compound, symmetry, method, volume [Å³ per atom]
Fe14VGe, Cmmm, DFT-r2SCAN, 11.9